Calculated properties

[mBEEF] MgPb2Sn2S5 [R3m] (remark: doubtful: it includes the strain energy of another functional's geometry): enthalpy of formation = -0.6 eV atom⁻¹
[LDA] tetragonal Sn5Ge3O8 [P4mm, #99], P4mm order with 17% unlike pairs (remark: doubtful: it includes the strain energy of another functional's geometry): enthalpy of formation = -1.4 eV atom⁻¹
[HSE06] Ni4CuSe8 [F-43m] (remark: doubtful: the cells may be in different spin or electronic states, so their differences needn't come from the stated change): enthalpy of formation = -0.3 eV atom⁻¹
[MS1] tetragonal BiZn2Na2As [P-4m2, #115]: enthalpy of formation = -0.2 eV atom⁻¹
[PET-OMat-S (machine-learned potential)] rhombohedral TmAgS2 [R-3m, #166]: enthalpy of formation = -1.3 eV atom⁻¹
[LDA] orthorhombic NiTaTi2 [Ama2, #40] (remark: doubtful: it includes the strain energy of another functional's geometry): enthalpy of formation = -0.2 eV atom⁻¹
[optB88-vdW] In2Al4As5P [P3m1] (remark: doubtful: it includes the strain energy of another functional's geometry): enthalpy of formation = -0.5 eV atom⁻¹
[GGA-PBEsol] ZrTeSe [P1], P1 order with 58% unlike pairs: enthalpy of formation = -1.1 eV atom⁻¹
[GGA-PBEsol] cubic CdBa2SeO6 [Fm-3m, #225]: enthalpy of formation = -1.8 eV atom⁻¹
[HSE06] rhombohedral AlInTe2 [R-3m, #166] (remark: doubtful: it includes the strain energy of another functional's geometry): enthalpy of formation = -0.4 eV atom⁻¹
[PET-OMAD-S (machine-learned potential)] Ga3Al3As2Sb4 [P3m1]: enthalpy of formation = -0.2 eV atom⁻¹
[r²SCAN] orthorhombic NbB [Pnma, #62]: enthalpy of formation = -0.8 eV atom⁻¹